## ordered ZrGe₀.₅Si₀.₅O₄ in I4̄, No. 82, neutral antisite Ge on the Zr sublattice (site 1 of 2), calculated in a cell of 24 atoms
HSE06@PBE results
theoretical widest DOS gap near the Fermi level EF: 3.594 eV
theoretical occupied-unoccupied gap: 3.594 eV

## cubic AlP(110) surface, 11.7 Å thick film
PBE+D3(BJ) results
E_vac − E_CBM: 4.48 eV